DFT results

fluorinated monoclinic HfO2(-111), with 18.3 F per nm², reaction Hf* + 4 F* + Sn(acac)2(g) → Hf vacancy + HfF3(acac)(g) + SnF(acac)(g) at a top Hf atom (originally bonded to already come out onto the surface, 6.3 Å from its site, and has 6 F), in a rebuilt form of the surface, 1.31 nm² cell | ωB97M-V//r²SCAN+rVV10 (remark: r2SCAN+rVV10 missed its lab check on which materials etch; the surface has many rebuilt forms, and lower ones may exist; the surface is metastable, as it has a lower form) | ΔE_overall per atom removed: 2.42 eV
bare Ru(0001) slab, reaction Ta(NtBu)(NMe2)3 → C10H26N4Ta* + H* (by C-H scission; Ta(NtBu)(NMe2)3 = (tert-butylimido)tris(dimethylamido)tantalum) at a full inhibitor layer of (dimethylamino)trimethylsilane (bound by SiMe3(NMe2) → SiC5H14N* + ½ H2; 1.9 per nm²), 1.57 nm² surface unit cell, gas-phase pressure of 10 Pa | transition-state theory on optB88-vdW//r²SCAN+rVV10 (remark: not checked against measurements; an unconfirmed saddle; assumes that the H is carried off; the inhibitors move aside, over an unknown barrier; with estimated vibrations) | common logarithm of the net per-site reaction rate in s⁻¹ at 150 °C, competition from other reactions ignored: -11.3 | common logarithm of the net per-site reaction rate in s⁻¹ at 250 °C, competition from other reactions ignored: -10.5 | common logarithm of the net per-site reaction rate in s⁻¹ at 350 °C, competition from other reactions ignored: -9.9